Computed values

- a-(Ta₂O₅)₀.₆₃₉(HfO₂)₀.₂₇₉(SiO₂)₀.₀₈₂: r2SCAN with HSE06's shift (remark: a learned potential made the glass) calculated Tauc optical gap 4.65 eV, refractive index at a wavelength of 633 nm 2.119